Computed values

Q: What does DFT (PBEsol) give for ordered Ga0.5Al0.5P0.25Sb0.5As0.25 (C2, no. 5)?
A: The formation energy per atom is -0.25 eV per atom.

Q: What does PET-OMAD-S (machine-learned potential) give for SnHfSi2O8 (C2/m, no. 12) (remark: without LO-TO splitting)?
A: The highest Γ-point phonon frequency is 841 cm-1.